Simulation summary

1. LaYO₃ (space group R-3, no. 148), 6 GPa: SCAN cell volume per atom 15 A^3/atom
2. AgInTeS (space group I212121), -2% uniaxial strain along [100]: PBEsol cell volume per atom 28 A^3/atom
3. KS (space group Fm-3m): PBEsol cell volume per atom 32 A^3/atom
4. ReWCr₁₀ (space group P-1, no. 2), biaxially strained by +1% in the (001) plane: r2SCAN+rVV10 cell volume per atom 12 A^3/atom